Simulation summary

Within hybrid DFT (HSE06), hexagonal RbScTe₂ in P6₃/mmc, #194 is found to have a calculated minimum direct band gap of 2.325 eV.
Within DD-RSH-CAM, tetragonal CdIn₂S₄ in I4̄2m, #121 is found to have a calculated minimum direct band gap of 2.843 eV. In experiments on CdIn2S4 (Fd-3m), the smallest direct gap is 2.5 eV (300 K, reflectivity).
YAlO3 in Imma was studied in hybrid DFT (HSE06), where its calculated minimum direct band gap equals 5.982 eV.
CaAu2F8 in C2/m was studied in DSH, where its calculated minimum direct band gap equals 7.151 eV.
rhombohedral SrTiF₆ in R3̄m, #166 (-1.5% biaxial strain in the (0001) plane) was studied in SOGGA, where its calculated minimum direct band gap equals 4.431 eV.
Within DFT (r2SCAN), RbLiTl2BrCl3 in Pm is found to have a calculated minimum direct band gap of 3.909 eV.
Within HLE16, tetragonal CsKRb₂Li₄Te₄ in I4mm, #107 (-1.5% biaxial strain in the (001) plane) is found to have a calculated minimum direct band gap of 3.700 eV.
orthorhombic Mg₂Cd₃ZnTe₆ in C222, #21 was studied in DFT (PBEsol), where its calculated minimum direct band gap equals 1.243 eV.
Within hybrid DFT (HSE06), monoclinic CdSnS₂ in C2/m, #12 is found to have a calculated minimum direct band gap of 1.150 eV.
Ca2AlBiO6 in R3 was studied in PBEsol+D3, where its calculated minimum direct band gap equals 2.191 eV.
Within r2SCAN+rVV10, rhombohedral YAlSe₃ in R3m, #160 is found to have a calculated minimum direct band gap of 2.308 eV.
Within DFT (LDA), trigonal W₂S₃Te in P3m1, #156 is found to have a calculated minimum direct band gap of 0.991 eV.
Within HSE06+D3(BJ), monoclinic TiZrSnS₆ in Cm, #8 (+1.6% biaxial strain in the (001) plane, other dimensions held) is found to have a calculated minimum direct band gap of 1.459 eV, an E(ε) − E(0) of 3.950 meV/atom and a mean in-plane normal stress in the tension-positive convention of 1.832 GPa.
Within MN15, ZrSnO4 in I-4m2 is found to have a calculated minimum direct band gap of 7.046 eV.
tetragonal MgHg₄STe₄ in I4̄m2, #119 (-0.75% biaxial strain in the (001) plane) was studied in B3PW91, where its calculated minimum direct band gap equals 0.721 eV.
Within evGW0@r2SCAN, InAl2N3 in Cmc21 is found to have a calculated minimum direct band gap of 3.824 eV.
NbSbP2O10 in P4mm was studied in MN15-L, where its calculated minimum direct band gap equals 2.971 eV.
Within hybrid DFT (HSE06), orthorhombic Bi₂O₂S in Pnnm, #58 (-0.5% uniaxial strain along [001]) is found to have a calculated minimum direct band gap of 2.115 eV.
Within r2SCAN50, orthorhombic Mg₄SSeTe₂ in Amm2, #38 is found to have a calculated minimum direct band gap of 4.965 eV.
cubic perovskite BaSiO₃ was studied in DFT (r2SCAN), where its calculated minimum direct band gap equals 2.304 eV.
Within DFT (PBEsol), In3GaAl2P6 in P-4m2 is found to have a calculated minimum direct band gap of 1.375 eV.
MgAg2GeTe4 in I-42m was studied in TM, where its calculated minimum direct band gap equals 0.264 eV.
Within hybrid DFT (HSE06), anti-K2NiF4-type Ca₄Bi₂O (+6.75% shear strain between [001] and [110]) is found to have a calculated minimum direct band gap of 1.708 eV, an E(ε) − E(0) of 10.49 meV/atom and a σ_shear of 1.897 GPa.
Within MS1, TiSiO4 in I41/a is found to have a calculated minimum direct band gap of 2.952 eV.
Within hybrid DFT (HSE06), GeClF in Pnma is found to have a calculated minimum direct band gap of 3.924 eV.
Within DSH, triclinic KVOBr₃Cl in P1, #1 (+1.5% biaxial strain in the (001) plane) is found to have a calculated minimum direct band gap of 3.643 eV.
chalcopyrite CdSnSb₂ was studied in hybrid DFT (HSE06), where its calculated minimum direct band gap equals 0.190 eV.
rhombohedral SnB₂TiS₆ in R3̄, #148 was studied in HSEsol, where its calculated minimum direct band gap equals 1.000 eV.
scheelite-type SrMoO4 in I41/a (+1.5% biaxial strain in the (100) plane) was studied in hybrid DFT (HSE06), where its calculated minimum direct band gap equals 5.205 eV.
Within DFT (PBEsol), rhombohedral FrScSe₂ in R3̄m, #166 is found to have a calculated minimum direct band gap of 1.583 eV.
orthorhombic CdSiPAs in I2₁2₁2₁, #24 (on the lattice of MgSiPAs) was studied in DFT (PBEsol), where its calculated minimum direct band gap equals 0.881 eV.
Within hybrid DFT (HSE06), trigonal In₅GaP₄As₂ in P3m1, #156 is found to have a calculated minimum direct band gap of 0.747 eV and a direction-averaged hole mass m_h (harmonic mean) of 0.155 m0.